Relaxed structures from a DFT study of Ge on Rh's site at the 1/2⟨110⟩ edge dislocation in Rh (Fm-3m)

They can include metastable forms and reference structures, such as a clean host or a free molecule. Learned potentials proposed many of the starting structures, and made any amorphous part.

The defect in the dipole's cell (GeRh743), relaxed in PBEsol with the first 502 atoms held:
744
Lattice="41.6992 0 0 0.0692 26.1953 2.3156 0 0 9.2623" pbc="T T T"
Rh 36.153 1.019 0.745
Rh 38.925 1.153 0.724
Rh 0.006 1.285 0.7
Rh 11.214 1.309 0.691
Rh 2.791 1.379 0.671
Rh 5.601 1.407 0.656
Rh 8.422 1.389 0.664
Rh 22.491 7.32 0.716
Rh 25.157 7.276 0.715
Rh 27.825 7.275 0.715
Rh 30.493 7.317 0.715
Rh 19.832 7.403 0.717
Rh 33.156 7.396 0.716
Rh 17.188 7.516 0.725
Rh 35.806 7.503 0.72
Rh 38.43 7.634 0.739
Rh 33.389 0.894 0.767
Rh 14.578 7.658 0.751
Rh 12.017 7.824 0.811
Rh 41.007 7.792 0.788
Rh 1.848 7.905 0.868
Rh 4.384 7.889 0.949
Rh 9.481 7.899 0.9
Rh 6.939 7.875 0.963
Rh 7.033 3.547 1.344
Rh 12.718 3.399 1.441
Rh 1.308 3.503 1.411
Rh 9.903 3.521 1.391
Rh 4.162 3.551 1.354
Rh 29.216 2.93 1.529
Rh 31.953 3.004 1.519
Rh 34.696 3.109 1.502
Rh 37.447 3.234 1.481
Rh 15.493 3.253 1.474
Rh 40.213 3.371 1.452
Rh 21.224 9.548 1.485
Rh 23.859 9.484 1.477
Rh 26.498 9.463 1.474
Rh 29.138 9.481 1.477
Rh 31.776 9.541 1.483
Rh 18.597 9.649 1.496
Rh 34.407 9.638 1.492
Rh 15.987 9.783 1.515
Rh 37.022 9.764 1.509
Rh 13.395 9.936 1.548
Rh 39.62 9.91 1.537
Rh 34.248 16.243 1.51
Rh 36.844 16.389 1.54
Rh 0.509 10.043 1.577
Rh 3.093 10.103 1.615
Rh 5.663 10.103 1.632
Rh 8.229 10.099 1.623
Rh 10.809 10.058 1.59
Rh 39.457 16.518 1.558
Rh 0.388 16.619 1.567
Rh 10.941 16.633 1.568
Rh 3.026 16.684 1.574
Rh 5.665 16.708 1.577
Rh 8.304 16.691 1.575
Rh 5.607 5.671 1.94
Rh 2.731 5.662 2.002
Rh 8.459 5.662 1.965
Rh 11.401 5.601 2.108
Rh 16.992 5.339 2.244
Rh 35.967 5.327 2.25
Rh 14.24 5.472 2.208
Rh 38.702 5.452 2.223
Rh 41.498 5.583 2.156
Rh 30.432 11.698 2.241
Rh 7.062 25.436 2.25
Rh 22.426 5.138 2.272
Rh 25.132 5.09 2.277
Rh 27.836 5.09 2.277
Rh 30.541 5.136 2.273
Rh 19.714 5.225 2.262
Rh 33.25 5.219 2.264
Rh 33.052 11.78 2.257
Rh 35.662 11.901 2.276
Rh 38.263 12.043 2.299
Rh 14.754 12.065 2.305
Rh 12.157 12.201 2.336
Rh 40.862 12.181 2.328
Rh 32.866 18.359 2.256
Rh 35.438 18.519 2.309
Rh 38.056 18.652 2.33
Rh 1.667 18.846 2.336
Rh 40.704 18.763 2.335
Rh 4.334 18.893 2.336
Rh 7.002 18.897 2.336
Rh 9.669 18.858 2.336
Rh 34.92 25 2.33
Rh 37.693 25.135 2.309
Rh 40.458 25.262 2.287
Rh 1.52 25.368 2.266
Rh 4.286 25.429 2.251
Rh 9.834 25.385 2.261
Rh 1.765 12.274 2.36
Rh 4.365 12.309 2.383
Rh 6.959 12.308 2.386
Rh 9.555 12.281 2.368
Rh 32.139 24.871 2.355
Rh 37.538 1.086 3.05
Rh 12.607 1.247 3.021
Rh 40.314 1.221 3.028
Rh 1.398 1.339 3
Rh 4.191 1.401 2.976
Rh 7.014 1.404 2.972
Rh 9.82 1.358 2.991
Rh 23.824 7.293 3.031
Rh 26.491 7.27 3.03
Rh 29.16 7.291 3.031
Rh 21.16 7.357 3.032
Rh 31.826 7.352 3.031
Rh 34.484 7.447 3.033
Rh 18.507 7.456 3.035
Rh 15.878 7.583 3.05
Rh 37.122 7.566 3.042
Rh 31.704 13.924 3.019
Rh 34.305 14.039 3.05
Rh 32.009 0.839 3.093
Rh 34.77 0.955 3.071
Rh 13.291 7.742 3.093
Rh 39.725 7.71 3.074
Rh 0.58 7.864 3.14
Rh 36.904 14.182 3.078
Rh 39.507 14.319 3.099
Rh 0.423 14.427 3.116
Rh 10.9 14.44 3.12
Rh 3.044 14.491 3.131
Rh 5.663 14.512 3.139
Rh 8.281 14.496 3.134
Rh 36.52 20.767 3.131
Rh 39.245 20.887 3.111
Rh 0.26 20.987 3.099
Rh 11.084 21.003 3.098
Rh 2.967 21.057 3.092
Rh 5.671 21.086 3.089
Rh 8.376 21.067 3.091
Rh 3.115 7.908 3.229
Rh 10.748 7.88 3.169
Rh 33.753 20.635 3.176
Rh 5.66 7.875 3.282
Rh 8.213 7.888 3.255
Rh 2.727 3.541 3.696
Rh 5.598 3.55 3.658
Rh 8.47 3.543 3.677
Rh 11.318 3.47 3.736
Rh 30.584 2.962 3.841
Rh 33.324 3.054 3.827
Rh 36.07 3.17 3.808
Rh 14.108 3.325 3.774
Rh 38.828 3.302 3.783
Rh 41.604 3.441 3.75
Rh 22.541 9.511 3.796
Rh 25.179 9.468 3.791
Rh 27.818 9.467 3.79
Rh 30.457 9.506 3.795
Rh 19.909 9.594 3.805
Rh 33.093 9.586 3.803
Rh 17.29 9.713 3.82
Rh 35.717 9.698 3.815
Rh 38.323 9.835 3.837
Rh 14.689 9.859 3.846
Rh 32.954 16.171 3.806
Rh 35.545 16.317 3.842
Rh 1.567 23.199 3.843
Rh 9.782 23.215 3.841
Rh 4.304 23.256 3.836
Rh 7.043 23.263 3.835
Rh 12.102 10.006 3.884
Rh 40.914 9.983 3.872
Rh 1.802 10.084 3.913
Rh 4.38 10.106 3.942
Rh 6.945 10.101 3.946
Rh 9.517 10.087 3.924
Rh 38.149 16.457 3.866
Rh 12.256 16.589 3.879
Rh 40.77 16.573 3.879
Rh 1.706 16.656 3.886
Rh 4.346 16.701 3.892
Rh 6.985 16.704 3.892
Rh 9.623 16.667 3.887
Rh 35.018 22.852 3.903
Rh 37.778 22.985 3.877
Rh 40.526 23.104 3.858
Rh 9.921 5.642 4.338
Rh 4.181 5.672 4.271
Rh 7.027 5.668 4.258
Rh 1.252 5.631 4.398
Rh 15.623 5.404 4.545
Rh 12.839 5.542 4.488
Rh 40.089 5.519 4.515
Rh 23.779 5.109 4.591
Rh 26.484 5.084 4.593
Rh 29.188 5.107 4.591
Rh 21.071 5.178 4.583
Rh 31.895 5.173 4.585
Rh 18.355 5.279 4.57
Rh 34.607 5.27 4.573
Rh 37.33 5.388 4.554
Rh 29.122 11.675 4.55
Rh 31.743 11.733 4.564
Rh 34.359 11.836 4.581
Rh 36.964 11.971 4.602
Rh 13.456 12.138 4.636
Rh 39.562 12.115 4.629
Rh 34.145 18.441 4.602
Rh 36.742 18.589 4.638
Rh 39.378 18.711 4.65
Rh 36.308 25.068 4.635
Rh 39.076 25.2 4.614
Rh 0.14 25.319 4.592
Rh 11.216 25.34 4.587
Rh 2.901 25.405 4.573
Rh 5.673 25.44 4.565
Rh 8.449 25.417 4.569
Rh 0.464 12.235 4.659
Rh 10.856 12.248 4.668
Rh 3.066 12.298 4.689
Rh 5.662 12.311 4.703
Rh 8.256 12.3 4.695
Rh 0.334 18.808 4.651
Rh 11.001 18.823 4.651
Rh 3 18.874 4.652
Rh 5.669 18.9 4.652
Rh 8.336 18.883 4.652
Rh 33.53 24.933 4.658
Rh 0.006 1.285 5.331
Rh 11.214 1.309 5.322
Rh 2.791 1.379 5.302
Rh 5.601 1.407 5.287
Rh 8.422 1.389 5.295
Rh 22.491 7.32 5.347
Rh 25.157 7.276 5.346
Rh 27.825 7.275 5.346
Rh 30.493 7.317 5.347
Rh 19.832 7.403 5.348
Rh 33.156 7.396 5.347
Rh 33.389 0.894 5.398
Rh 36.153 1.019 5.376
Rh 38.925 1.153 5.355
Rh 17.188 7.516 5.356
Rh 35.806 7.503 5.351
Rh 38.43 7.634 5.37
Rh 14.578 7.658 5.382
Rh 12.017 7.824 5.443
Rh 41.007 7.792 5.419
Rh 33.005 13.975 5.351
Rh 35.604 14.11 5.38
Rh 38.204 14.253 5.405
Rh 12.208 14.394 5.427
Rh 40.813 14.378 5.423
Rh 1.733 14.465 5.44
Rh 9.59 14.474 5.443
Rh 37.885 20.829 5.435
Rh 40.603 20.94 5.42
Rh 1.614 21.026 5.41
Rh 9.729 21.04 5.409
Rh 4.32 21.077 5.406
Rh 7.023 21.083 5.405
Rh 1.848 7.905 5.5
Rh 9.481 7.899 5.531
Rh 4.354 14.506 5.452
Rh 6.972 14.509 5.454
Rh 35.145 20.702 5.464
Rh 4.384 7.889 5.58
Rh 6.939 7.875 5.594
Rh 1.308 3.503 6.042
Rh 7.033 3.547 5.975
Rh 9.903 3.521 6.022
Rh 4.162 3.551 5.985
Rh 34.696 3.109 6.133
Rh 37.447 3.234 6.112
Rh 15.493 3.252 6.105
Rh 12.718 3.399 6.072
Rh 40.213 3.371 6.083
Rh 21.224 9.548 6.116
Rh 23.859 9.484 6.108
Rh 26.498 9.463 6.105
Rh 29.138 9.481 6.108
Rh 31.776 9.541 6.114
Rh 18.597 9.649 6.127
Rh 34.407 9.638 6.123
Rh 15.987 9.783 6.147
Rh 37.022 9.764 6.14
Rh 34.248 16.243 6.141
Rh 5.673 23.266 6.15
Rh 29.216 2.93 6.161
Rh 31.953 3.004 6.15
Rh 13.395 9.936 6.179
Rh 39.62 9.91 6.169
Rh 0.509 10.043 6.208
Rh 3.093 10.103 6.246
Rh 10.809 10.058 6.221
Rh 36.844 16.389 6.171
Rh 39.457 16.518 6.189
Rh 0.388 16.619 6.198
Rh 10.941 16.633 6.199
Rh 3.026 16.684 6.205
Rh 5.665 16.708 6.208
Rh 8.304 16.691 6.206
Rh 33.633 22.782 6.235
Rh 36.4 22.92 6.205
Rh 39.153 23.047 6.183
Rh 0.198 23.155 6.166
Rh 2.935 23.233 6.154
Rh 8.413 23.245 6.153
Rh 11.152 23.174 6.163
Rh 5.663 10.103 6.263
Rh 8.229 10.099 6.254
Rh 2.731 5.662 6.633
Rh 5.607 5.671 6.571
Rh 8.459 5.662 6.597
Rh 11.401 5.601 6.739
Rh 14.24 5.472 6.839
Rh 41.498 5.583 6.787
Rh 22.426 5.138 6.903
Rh 25.132 5.09 6.908
Rh 27.836 5.09 6.908
Rh 30.541 5.136 6.904
Rh 19.714 5.225 6.893
Rh 33.25 5.219 6.895
Rh 16.992 5.339 6.875
Rh 35.967 5.327 6.881
Rh 38.702 5.452 6.854
Rh 30.432 11.698 6.872
Rh 33.052 11.78 6.888
Rh 35.662 11.901 6.907
Rh 38.263 12.043 6.93
Rh 14.754 12.065 6.936
Rh 32.866 18.359 6.887
Rh 35.438 18.519 6.94
Rh 37.693 25.135 6.94
Rh 40.458 25.262 6.919
Rh 1.52 25.368 6.897
Rh 4.286 25.429 6.883
Rh 7.062 25.436 6.881
Rh 9.834 25.385 6.892
Rh 12.157 12.201 6.967
Rh 40.862 12.181 6.959
Rh 1.765 12.274 6.991
Rh 4.365 12.309 7.014
Rh 6.959 12.308 7.017
Rh 9.555 12.281 6.999
Rh 38.056 18.652 6.961
Rh 1.667 18.846 6.967
Rh 40.704 18.763 6.967
Rh 4.334 18.893 6.967
Rh 7.002 18.897 6.967
Rh 9.669 18.858 6.967
Rh 32.139 24.871 6.986
Rh 34.92 25 6.961
Rh 1.398 1.339 7.631
Rh 4.191 1.401 7.607
Rh 7.014 1.404 7.603
Rh 9.82 1.358 7.622
Rh 31.704 13.924 7.65
Rh 32.009 0.839 7.724
Rh 34.77 0.955 7.702
Rh 37.538 1.086 7.681
Rh 12.607 1.247 7.652
Rh 40.314 1.221 7.659
Rh 23.824 7.293 7.662
Rh 26.491 7.27 7.661
Rh 29.16 7.291 7.662
Rh 21.16 7.357 7.663
Rh 31.826 7.352 7.662
Rh 34.484 7.447 7.663
Rh 18.507 7.456 7.666
Rh 15.878 7.583 7.681
Rh 37.122 7.566 7.673
Rh 13.291 7.742 7.723
Rh 39.725 7.71 7.705
Rh 34.305 14.039 7.682
Rh 36.904 14.182 7.709
Rh 39.507 14.319 7.73
Rh 0.423 14.427 7.747
Rh 39.245 20.887 7.742
Rh 0.26 20.987 7.73
Rh 11.084 21.003 7.729
Rh 2.967 21.057 7.723
Rh 5.671 21.086 7.721
Rh 8.376 21.067 7.722
Rh 0.58 7.864 7.771
Rh 10.748 7.88 7.8
Rh 10.9 14.44 7.751
Rh 3.044 14.491 7.762
Rh 5.663 14.512 7.77
Rh 8.281 14.496 7.765
Rh 33.753 20.635 7.808
Rh 36.52 20.767 7.763
Rh 3.115 7.909 7.86
Rh 5.66 7.875 7.913
Rh 8.213 7.888 7.885
Rh 2.727 3.541 8.327
Rh 5.598 3.55 8.288
Rh 8.47 3.543 8.308
Rh 36.07 3.17 8.439
Rh 14.108 3.325 8.405
Rh 38.828 3.302 8.414
Rh 41.604 3.441 8.381
Rh 11.318 3.469 8.366
Rh 22.541 9.511 8.427
Rh 25.179 9.468 8.421
Rh 27.818 9.467 8.421
Rh 30.457 9.506 8.426
Rh 19.909 9.594 8.436
Rh 33.093 9.586 8.434
Rh 35.717 9.698 8.446
Rh 32.954 16.171 8.437
Rh 30.584 2.962 8.472
Rh 33.324 3.054 8.457
Rh 17.29 9.713 8.451
Rh 38.323 9.835 8.468
Rh 14.689 9.859 8.477
Rh 12.102 10.006 8.515
Rh 40.914 9.983 8.503
Rh 1.802 10.084 8.544
Rh 35.545 16.317 8.473
Rh 38.149 16.457 8.497
Rh 12.256 16.589 8.51
Rh 40.77 16.573 8.51
Rh 1.706 16.656 8.517
Rh 4.346 16.701 8.523
Rh 6.985 16.704 8.523
Rh 9.623 16.667 8.518
Rh 35.018 22.852 8.534
Rh 37.778 22.985 8.508
Rh 40.526 23.104 8.489
Rh 1.567 23.199 8.474
Rh 9.782 23.215 8.472
Rh 4.304 23.256 8.467
Rh 7.043 23.263 8.466
Rh 4.38 10.106 8.573
Rh 6.945 10.101 8.577
Rh 9.517 10.087 8.555
Rh 4.181 5.672 8.902
Rh 7.027 5.668 8.889
Rh 1.251 5.631 9.029
Rh 9.921 5.642 8.969
Rh 12.839 5.542 9.119
Rh 40.089 5.519 9.145
Rh 23.779 5.109 9.221
Rh 26.484 5.084 9.224
Rh 29.188 5.107 9.222
Rh 21.071 5.178 9.214
Rh 31.895 5.173 9.216
Rh 18.355 5.279 9.201
Rh 34.607 5.27 9.204
Rh 15.623 5.404 9.176
Rh 37.33 5.388 9.185
Rh 29.122 11.675 9.181
Rh 31.743 11.733 9.195
Rh 34.359 11.836 9.212
Rh 36.964 11.971 9.233
Rh 34.145 18.441 9.233
Rh 39.076 25.2 9.245
Rh 0.14 25.319 9.223
Rh 11.216 25.34 9.218
Rh 2.901 25.405 9.204
Rh 5.673 25.44 9.196
Rh 8.449 25.417 9.2
Rh 13.456 12.138 9.266
Rh 39.562 12.115 9.259
Rh 0.464 12.235 9.29
Rh 10.856 12.248 9.299
Rh 3.066 12.298 9.32
Rh 5.662 12.311 9.334
Rh 8.256 12.3 9.326
Rh 36.742 18.589 9.269
Rh 39.378 18.711 9.28
Rh 0.334 18.808 9.282
Rh 11.001 18.823 9.282
Rh 3 18.874 9.282
Rh 5.669 18.9 9.283
Rh 8.336 18.883 9.282
Rh 33.53 24.933 9.288
Rh 36.308 25.068 9.266
Rh 33.005 13.975 9.982
Rh 35.604 14.11 10.011
Rh 38.204 14.253 10.035
Rh 1.614 21.026 10.041
Rh 9.729 21.04 10.04
Rh 4.32 21.078 10.036
Rh 7.023 21.083 10.036
Rh 12.208 14.394 10.057
Rh 40.813 14.378 10.054
Rh 1.733 14.465 10.071
Rh 4.354 14.506 10.083
Rh 6.972 14.509 10.085
Rh 9.59 14.474 10.074
Rh 35.145 20.702 10.095
Rh 37.885 20.829 10.066
Rh 40.603 20.94 10.051
Rh 36.4 22.92 10.836
Rh 39.153 23.047 10.813
Rh 0.198 23.155 10.796
Rh 2.935 23.233 10.785
Rh 8.413 23.245 10.784
Rh 11.152 23.174 10.794
Rh 5.673 23.266 10.781
Rh 33.633 22.782 10.866
Rh 16.781 1.034 0.74
Rh 14 1.177 0.718
Rh 25.084 0.737 0.798
Rh 27.866 0.742 0.801
Rh 22.316 0.787 0.785
Rh 30.631 0.795 0.788
Rh 19.552 0.9 0.762
Rh 23.934 16.087 1.439
Rh 26.507 16.071 1.422
Rh 29.078 16.064 1.435
Rh 23.738 2.929 1.529
Rh 26.478 2.905 1.532
Rh 21 3.005 1.517
Rh 18.253 3.119 1.498
Rh 21.362 16.131 1.474
Rh 31.661 16.115 1.47
Rh 18.771 16.25 1.507
Rh 16.177 16.403 1.539
Rh 13.568 16.535 1.557
Rh 25.235 18.288 2.094
Rh 27.792 18.282 2.104
Rh 22.576 11.706 2.242
Rh 25.193 11.665 2.23
Rh 27.812 11.661 2.23
Rh 30.328 18.26 2.175
Rh 22.672 18.381 2.186
Rh 19.959 11.79 2.258
Rh 17.351 11.916 2.279
Rh 20.139 18.35 2.256
Rh 17.582 18.534 2.304
Rh 14.97 18.668 2.328
Rh 12.328 18.78 2.334
Rh 18.148 25.01 2.327
Rh 15.367 25.155 2.304
Rh 12.598 25.285 2.282
Rh 23.723 24.776 2.383
Rh 26.553 24.772 2.399
Rh 29.36 24.789 2.384
Rh 20.936 24.868 2.353
Rh 15.391 1.106 3.045
Rh 21.313 13.938 3.018
Rh 23.911 13.877 2.991
Rh 26.506 13.858 2.98
Rh 29.102 13.868 2.992
Rh 26.471 0.727 3.116
Rh 20.936 0.838 3.09
Rh 23.697 0.755 3.109
Rh 29.251 0.762 3.113
Rh 18.171 0.959 3.065
Rh 18.712 14.047 3.051
Rh 16.116 14.2 3.08
Rh 13.514 14.337 3.101
Rh 16.503 20.784 3.128
Rh 13.796 20.906 3.108
Rh 19.232 20.629 3.159
Rh 30.871 20.531 3.305
Ge 22.2 20.589 3.342
Rh 25.192 20.495 3.43
Rh 27.984 20.5 3.418
Rh 25.224 16.067 3.738
Rh 27.791 16.063 3.74
Rh 25.108 2.91 3.846
Rh 27.845 2.908 3.846
Rh 22.369 2.961 3.84
Rh 19.628 3.058 3.823
Rh 16.877 3.18 3.802
Rh 22.651 16.105 3.762
Rh 30.368 16.078 3.766
Rh 20.067 16.172 3.806
Rh 17.479 16.331 3.84
Rh 14.876 16.473 3.865
Rh 20.829 22.696 3.928
Rh 32.241 22.714 3.937
Rh 18.032 22.861 3.899
Rh 15.27 23.006 3.874
Rh 12.522 23.125 3.854
Rh 23.677 22.609 3.989
Rh 26.566 22.628 4.03
Rh 29.418 22.632 3.995
Rh 23.976 18.274 4.44
Rh 26.519 18.291 4.409
Rh 29.063 18.261 4.449
Rh 23.885 11.679 4.55
Rh 26.503 11.658 4.544
Rh 21.426 18.306 4.524
Rh 31.596 18.293 4.534
Rh 21.267 11.741 4.564
Rh 18.653 11.846 4.583
Rh 16.052 11.989 4.606
Rh 18.877 18.445 4.601
Rh 16.285 18.605 4.634
Rh 13.653 18.728 4.647
Rh 16.752 25.084 4.631
Rh 13.981 25.223 4.609
Rh 22.332 24.811 4.682
Rh 25.145 24.773 4.71
Rh 27.964 24.774 4.711
Rh 30.752 24.823 4.686
Rh 19.535 24.94 4.653
Rh 14 1.177 5.349
Rh 22.613 13.898 5.316
Rh 25.21 13.862 5.299
Rh 27.803 13.86 5.299
Rh 30.403 13.889 5.32
Rh 25.087 0.738 5.432
Rh 27.863 0.738 5.432
Rh 22.316 0.786 5.42
Rh 30.631 0.794 5.42
Rh 19.552 0.898 5.394
Rh 16.782 1.032 5.372
Rh 20.011 13.981 5.351
Rh 17.414 14.124 5.381
Rh 14.816 14.272 5.406
Rh 15.151 20.848 5.433
Rh 12.438 20.959 5.418
Rh 20.757 20.577 5.547
Rh 32.341 20.574 5.539
Rh 17.898 20.715 5.463
Rh 23.683 20.496 5.712
Rh 29.414 20.505 5.694
Rh 26.547 20.497 5.753
Rh 21 3.006 6.148
Rh 18.254 3.118 6.129
Rh 21.36 16.118 6.102
Rh 23.94 16.075 6.064
Rh 26.507 16.066 6.053
Rh 29.078 16.064 6.066
Rh 31.661 16.115 6.101
Rh 18.775 16.25 6.14
Rh 23.738 2.93 6.159
Rh 26.478 2.904 6.163
Rh 16.18 16.405 6.17
Rh 13.568 16.535 6.188
Rh 19.429 22.783 6.222
Rh 16.654 22.936 6.2
Rh 13.895 23.068 6.179
Rh 25.111 22.619 6.327
Rh 27.985 22.62 6.333
Rh 22.25 22.651 6.284
Rh 30.839 22.658 6.278
Rh 25.234 18.297 6.729
Rh 27.79 18.281 6.734
Rh 22.692 18.266 6.804
Rh 30.328 18.261 6.806
Rh 22.576 11.707 6.872
Rh 25.194 11.664 6.861
Rh 27.811 11.663 6.862
Rh 19.959 11.789 6.89
Rh 17.351 11.915 6.91
Rh 20.158 18.366 6.876
Rh 17.59 18.531 6.935
Rh 15.367 25.155 6.935
Rh 12.598 25.285 6.913
Rh 14.973 18.669 6.959
Rh 12.328 18.779 6.965
Rh 23.732 24.782 7.01
Rh 26.546 24.763 7.027
Rh 29.359 24.788 7.016
Rh 20.933 24.867 6.978
Rh 18.147 25.009 6.958
Rh 21.312 13.937 7.648
Rh 23.912 13.877 7.622
Rh 26.505 13.862 7.613
Rh 29.101 13.869 7.623
Rh 26.476 0.733 7.749
Rh 20.933 0.841 7.721
Rh 23.699 0.757 7.742
Rh 29.249 0.761 7.743
Rh 18.169 0.963 7.698
Rh 15.392 1.105 7.676
Rh 18.712 14.05 7.682
Rh 16.116 14.199 7.71
Rh 13.514 14.338 7.732
Rh 13.795 20.906 7.739
Rh 19.274 20.641 7.791
Rh 16.514 20.783 7.758
Rh 30.881 20.531 7.934
Rh 22.24 20.529 7.984
Rh 27.974 20.497 8.049
Rh 25.144 20.506 8.06
Rh 16.875 3.183 8.433
Rh 22.653 16.089 8.402
Rh 25.224 16.077 8.373
Rh 27.791 16.064 8.372
Rh 30.368 16.079 8.397
Rh 20.066 16.18 8.439
Rh 25.108 2.91 8.478
Rh 27.847 2.912 8.478
Rh 22.37 2.963 8.471
Rh 19.628 3.059 8.455
Rh 17.477 16.33 8.471
Rh 14.876 16.474 8.496
Rh 18.036 22.865 8.53
Rh 15.272 23.005 8.504
Rh 12.523 23.125 8.486
Rh 23.686 22.628 8.634
Rh 29.418 22.628 8.624
Rh 20.819 22.699 8.558
Rh 32.242 22.715 8.569
Rh 26.556 22.627 8.654
Rh 26.513 18.293 9.036
Rh 23.954 18.297 9.08
Rh 29.061 18.261 9.08
Rh 21.267 11.742 9.195
Rh 23.885 11.68 9.182
Rh 26.501 11.663 9.176
Rh 18.654 11.851 9.216
Rh 16.052 11.988 9.237
Rh 21.421 18.289 9.153
Rh 31.595 18.294 9.165
Rh 18.878 18.45 9.23
Rh 13.981 25.223 9.24
Rh 16.285 18.604 9.266
Rh 13.653 18.728 9.278
Rh 22.327 24.82 9.307
Rh 25.135 24.771 9.341
Rh 27.959 24.771 9.339
Rh 30.751 24.822 9.317
Rh 19.544 24.935 9.284
Rh 16.755 25.084 9.262
Rh 25.206 13.873 9.931
Rh 27.802 13.862 9.931
Rh 22.611 13.9 9.951
Rh 30.402 13.889 9.951
Rh 20.012 13.985 9.982
Rh 17.414 14.126 10.013
Rh 14.816 14.27 10.037
Rh 12.437 20.959 10.049
Rh 17.893 20.715 10.083
Rh 15.152 20.848 10.061
Rh 20.685 20.556 10.17
Rh 32.34 20.574 10.172
Rh 29.414 20.505 10.32
Rh 23.73 20.534 10.366
Rh 26.556 20.498 10.372
Rh 16.653 22.936 10.832
Rh 13.895 23.068 10.81
Rh 22.227 22.649 10.887
Rh 30.838 22.658 10.91
Rh 19.43 22.783 10.864
Rh 25.143 22.635 10.974
Rh 27.987 22.622 10.964
